Crystal; Symmetry; Method; Remark; Formation enthalpy [eV/atom]
B4P2AsSb; R3m, No. 160; PET-MAD-S 1.6 (machine-learned potential); -; -0.1
Ba6SSe3Te2; C2/m, No. 12; PET-OMAD-S (machine-learned potential); -; -1.9
Lu2NO; R-3m, No. 166; r2SCAN meta-GGA; -; -2.6
lead cadmium selenide (Pb3CdSe4); C2/m, No. 12; HSE06 hybrid DFT; -; -0.6
monoclinic AlNbO4; -; r2SCAN meta-GGA; -; -3.2
HfTiCN; P2/m, No. 10; HSE06 hybrid DFT; -; -1.4
intermetallic Sr2Ag2Al; Immm, No. 71; r2SCAN meta-GGA; -; -0.3
Pb2OFI; Cmme, No. 67; SevenNet-0+D3(BJ) (machine-learned potential); -; -1.6
intermetallic Ca2Cu2In; Immm, No. 71; HSE06 hybrid DFT; -; -0.3
intermetallic InYSn2; P4/mmm, No. 123; GGA-PBEsol; -; -0.5
Ti4Ta3VMn2; Amm2; BLYP; doubtful: it includes the strain energy of another functional's geometry; 0.0
Ba2Zn3Ga; Pmm2; GGA-PBEsol; -; -0.2
ZrGe2; Fddd; OFR2; -; -0.6
Lu3ScC2F4; Cm; PET-MAD-S 1.6 (machine-learned potential); -; -2.7
Ca2Zn2SiGa; P-6m2; GGA-PBEsol; -; -0.4
WGe5C6; C222, No. 21; HSE06 hybrid DFT; -; 0.6
Ba4Zn; I4/m; AM05; doubtful: it includes the strain energy of another functional's geometry; 0.0
tantalum palladium germanide (TaPdGe2); P4/nmm, No. 129; GGA-PBEsol; -; -0.3
In5P2Sb3; I-4m2, No. 119; AM05; doubtful: it includes the strain energy of another functional's geometry; -0.1
intermetallic ScHf3Zr; Cm, No. 8; PET-OMAD-S (machine-learned potential); -; 0.0
potassium magnesium cadmium arsenide (K2MgCdAs2); P-4m2, No. 115; PET-OMAD-S (machine-learned potential); -; -0.6
Sc2GeS; P6_3/mmc, No. 194; r²SCAN+SOC; -; -1.5
intermetallic La3Ag2Al; P-3m1, No. 164; PET-OMAD-S (machine-learned potential); -; -0.4
intermetallic Sc3Zn2In; P4/mmm, No. 123; r2SCAN meta-GGA; -; -0.5